Simulation summary

1. GaN(10-10) slab with each top Ga terminated by a single NH2 and each top N by a single H, surface N atom (bonded to 2 H and Ga, and to Mo of the adsorbate; donating an H bond to N; level with the adsorbate-free surface's top heavy atom) beside intact adsorbed MoO2Cl2, coverage = 1.01/nm2: PBEsol ΔSCF on r2SCAN+rVV10 geometries (remark: its lab check passed, but had no case like this) N 1s binding energy (referenced to the vacuum level of the adsorbate-free surface, calibrated to one measured line) 402.72 eV, N 1s relative binding energy (substrate line set to zero) 1.49 eV
2. hydroxylated monoclinic HfO2 (-111) facet with 2.3 terminal OH and 2.3 μ-OH groups per nm², Zn atom (in HOZn; bonded to O, and to 2 O of the surface) of the adsorbed product of the step O-ZnEt* + H2O → O-Zn(OH)* + C2H6 (earlier: ZnEt2 binds at O-H and loses Et as C2H6), coverage = 0.76/nm2: r2SCAN+rVV10 (remark: the product may have lower forms) r(Zn-O) 1.91 Å, d_min(Zn_ads–O_surf) 1.86 Å, longest adsorbate–surface Zn–O bond 1.90 Å, height above the topmost non-hydrogen atom of the adsorbate-free surface 0.4 Å
3. Re solute at the Σ3 (112)[1-10] STGB in fcc Cu, preferred segregation site, areal solute density 1/0.63 nm⁻²: r2SCAN smallest Re-Cu spacing around the Re solute 2.55 Å, Bader charge of the rhenium solute 0.01 e, m_Hirshfeld of the Re solute 0.00 Bohr magnetons, Voronoi volume VV of solute Re 12.3 Å³
4. bixbyite In2O3, Au_In center, charge +1, spin 1/2, on the In site with 6 O at a mean 2.18 Å, about Ci symmetry, nucleus: O with 3 In at 2.13 to 2.20 Å and 1 Au at 2.27 Å, 2.27 Å from the atom with the most spin, mean of 2 alike: HSE06 (remark: this charge is never the stable one) ¹⁷O A-tensor eigenvalue of smallest magnitude -42.2 MHz, ¹⁷O principal hyperfine coupling constant (middle by magnitude) -42.4 MHz, ¹⁷O HFC principal value Aii (greatest in magnitude) -161 MHz, core-polarisation term of the isotropic ¹⁷O HFCC 34.1 MHz
5. amorphous Si2N2O with 1.7 NH2, 3.4 OH and 3.4 NH per nm², surface Si atom (bonded to O and 2 N, and to O of the adsorbate; 1.9 Å below the adsorbate-free surface's top heavy atom) beside adsorbed atomic O, coverage 0.85 per nm²: HSE06 ΔSCF on r2SCAN+rVV10 geometries (remark: its lab check passed, but had no case like this; one small patch, and a learned potential made the glass; the surface is metastable, as it has a lower form; a bond of the surface opens) Si 2p3/2 binding energy (referenced to the vacuum level of the adsorbate-free surface, calibrated to one measured line) 106.97 eV, Si 2p3/2 relative binding energy (substrate line set to zero) 0.27 eV
6. hydroxylated α-cristobalite SiO2(101) (single silanols, 4.9 OH/nm²), reaction O-Ta(NMe2)4* + N2H4 → O-Ta(NMe2)3(NHNH2)* + HNMe2 (co-reactant's ligand exchange; following O-H* + Ta(NMe2)5 → O-Ta(NMe2)4* + HNMe2; the grafted Ta is bonded to one O of the surface), calculated in a cell of 1.63 square nanometers: HSE06-D3(BJ)//r2SCAN+rVV10 with a ωB97M-V cluster correction (remark: not checked against measurements) adsorption energy prior to reaction (negative values indicate binding) -0.74 eV, overall reaction energy ΔE (isolated reactants → isolated products) -0.24 eV, ΔE (separated reactants → adsorbed products, before desorption) -1.24 eV, energy of desorption of the volatile reaction product 1.00 eV
7. cubic Si [Fd-3m, no. 227], argon interstitial at the Lomer edge dislocation, Burgers vector 1/2⟨110⟩, line along ⟨110⟩, glide plane (001), core structure: 5/7 ring, one defect per 15.4 Å of line: r2SCAN (remark: not checked against measurements; the crystal between the cell's cores is strongly sheared) ε(+1/0) − E_VBM in the bulk 0.21 eV, ε(0/-1) − E_VBM in the bulk 0.75 eV
8. thermal ALD of CoSi2 on its own Si-terminated (111) face with the Co(iPr2AMD)2 half-cycle followed by the SiH2I2 half-cycle, doses: 10 Pa for 2 s then 100 Pa for 10 s, with 5 s purges, iPr-amd: N,N'-diisopropylacetamidinate: a mean-field microkinetic model on r2SCAN+rVV10//rev-vdW-DF2 (worse than guessing on published processes) (remark: this model missed its lab check; growth from the precursor alone may be false; the precursor already loosens a ligand as it lands; the model has no sink for the precursor's carbon, so any that stays limits growth; the precursor may be bound too weakly, as this method favours another spin; saturation is unsure, as dense layers rebuild the surface; no growth of CoSi2, with solid C favoured; that may be false, as this functional puts deposition too far uphill) net Co deposition per ALD cycle at 300 °C 0.040 atoms/nm², net Si deposition per ALD cycle at 300 °C 0.060 atoms/nm²